Computed values

## Ir₃Si₅ (No. 14)
HSE06 results
theoretical band gap: 1.50 eV
measured: band gap = 1.2 eV (monoclinic, 300 K)

## B₄Ta₃Ti (No. 25)
r2SCAN, for the best-conducting or the mean polarisation results
remark: above a zero of ε1 at 2.22 eV that is too damped to count
energy of the lowest plasmon for the best-conducting or the mean polarisation: 22.63 eV

## B₃Ba₄LaO₁₀ (No. 8)
r2SCAN results
net moment: 0.00 μB per atom

## Cr₂O₅P (No. 15)
Boltzmann equation in r2SCAN+U results
remark: without scattering by spins
ratio of the best direction's lattice thermal conductivity to the worst's at 300 K by the Boltzmann equation in r2SCAN+U: 1.90
lattice thermal conductivity in its worst direction at 300 K by the Boltzmann equation in r2SCAN+U: 4.93 W/(m K)
mean lattice thermal conductivity at 300 K by the Boltzmann equation in r2SCAN+U: 6.48 W/(m K)
mean lattice thermal conductivity in r2SCAN+U at 300 K in grains of 50 nm: 4.3 W/(m K)

## Ba5Ta4O15 (P-3m1)
r2SCAN results
net moment: 0.00 μB per atom

## InNi₂Tm₂ (No. 127)
anisotropic Eliashberg theory in r2SCAN results
superconducting temperature by anisotropic Eliashberg theory in r2SCAN: 0.0 K

## O₄Sc₂Zn (No. 12)
r2SCANh results
volume: 11.7 Å³ per atom

## N₂OTi₂ (No. 1)
r2SCAN+rVV10 results
largest acousto-optic figure of merit for longitudinal sound: 0.70 10⁻¹⁵ s³/kg
largest Brillouin figure n⁷p²/ρv: 208 10⁻⁹ m² s/kg
change of the mean refractive index with pressure: 0.46 10⁻³ per GPa
largest stress-optic coefficient: 7.70 per TPa

## La₅Sb₄Te (No. 71)
r2SCAN+rVV10 results
volume: 34.6 Å³ per atom

## BaLu₂O₄ (No. 62), temperature: 300, grain: 20, mass of: Ba, mass: 40.1
Boltzmann equation in r2SCAN, with Ba's mass set to 40.1 results
mean lattice thermal conductivity in grains of 20 nm at 300 K by the Boltzmann equation in r2SCAN, with one element's mass changed: 3.08 W/(m K)

## GdSi₃Zn (No. 107)
r2SCAN+rVV10 results
remark: the magnetic order is undecided
largest atomic moment: 7.05 μB
magnetisation: 0.00 T
size of the spin polarisation at Fermi level: 0.00 %
lead of parallel spins over the best other order: -1 meV per magnetic atom

## LiAg3O4 (P2/m)
r2SCAN results
net moment: 0.00 μB per atom

## CrMnSi₂ (No. 4)
r2SCAN results
energy of formation: -0.26 eV per atom

## Co₃Fe₈O₁₆Zn (No. 1)
r2SCAN+U with independent particles and r2SCAN+U's gap, at long wavelengths results
long-wave birefringence by independent particles: 0.034
long-wave refractive index by independent particles: 2.37

## Mg2Cu3Zn (R-3m)
r2SCAN results
net moment: 0.00 μB per atom

## Ag₂HgSeSiTe₃ (No. 8)
G₀W₀@r2SCAN (with r2SCAN's spin-orbit coupling added) results
theoretical least direct gap by G0W0 with spin-orbit coupling: 0.91 eV
theoretical excess of the least direct gap over the band gap by G0W0 with spin-orbit coupling: 0.00 eV

## CuGe₄O₁₂Y₂ (No. 2)
HSE06 results
remark: the magnetic order is undecided
largest atomic moment: 0.78 μB
magnetisation: 0.05 T
lead of parallel spins over the best other order: 0.0 meV per magnetic atom

## O₄RuSr (No. 88), bands: r2scan
constrained RPA (on r2SCAN's bands without spin) results
repulsion U in the frontier d bands by constrained RPA: 3.3 eV
Hund's coupling J in the frontier d bands by constrained RPA: 0.22 eV
ratio U/W of the frontier d bands by constrained RPA: 4.07
ratio of the cost of moving an electron between two ions to its orbitals' spread by hopping: 5.47

## InSn₃Y₂ (No. 38), spin-orbit: if heavy
Ziman's formula (on r2SCAN's electron-phonon coupling, with PBEsol's spin-orbit correction) results
rise of the phonon-limited resistivity with temperature at 300 K in r2SCAN, with any correction for spin-orbit coupling: 0.345 % per K

## RbAgNb4P2S20 (P1)
HSEsol results
theoretical least direct gap: 2.45 eV
theoretical band gap with spin-orbit coupling: 2.33 eV
density: 3.18 g/cm³
energy above competing phases: -4 meV/atom

## BiLa₃O₆ (No. 199), temperature: 300
r2SCAN results
lattice thermal conductivity in its best direction at 300 K by the Boltzmann equation in r2SCAN: 1.71 W/(m K)
mean lattice thermal conductivity with one isotope of each element at 300 K by the Boltzmann equation in r2SCAN: 1.72 W/(m K)
share of the heat-carrying phonons' scattering that is by four-phonon collisions at 300 K by the Boltzmann equation in r2SCAN: 17.7 %
free path beyond which half of the heat is carried at 300 K by the Boltzmann equation in r2SCAN: 35.8 nm
lattice thermal conductivity along a at 300 K by the Boltzmann equation in r2SCAN: 1.71 W/(m K)
lattice thermal conductivity along b at 300 K by the Boltzmann equation in r2SCAN: 1.71 W/(m K)

## CaPRh (No. 198), (110) slab
r2SCAN results
surface energy: 1.22 J/m²

## CoPV (No. 62)
r2SCAN results
theoretical band gap: 0.00 eV

## As₃Cd₂PSn₂ (No. 5)
r2SCAN+rVV10 results
shear modulus: 27 GPa
Young's modulus: 70 GPa